Calculated properties

dissociation of adsorbed HCOOH into adsorbed COOH and H on CH3-precovered Ru(0001) (5.9 CH3 per nm²), supercell area of 1.02 nm² by r2SCAN+rVV10//rev-vdW-DF2 (remark: the same calculation in rev-vdW-DF2 missed its lab check on clean surfaces' barriers) -> activation energy from the adsorbed reactant 0.26 eV, reverse activation barrier from the separately adsorbed products 1.15 eV, transition-state energy relative to that on the clean surface, both referenced to the gas phase 0.41 eV
reaction Ir(cyclo[CH2CH2CHCHCH2CHCHCH])(Cp)* → Ir(Cp)* + cyclo[CH2CH2CHCHCH2CHCHCH]* on Ir(100) by rev-vdW-DF2 (remark: this method missed its lab check; an adsorbate's ring lies on the surface, and has nearly left its metal; a much lower path may exist; an earlier saddle may be higher) -> activation energy from the adsorbed reactant 1.52 eV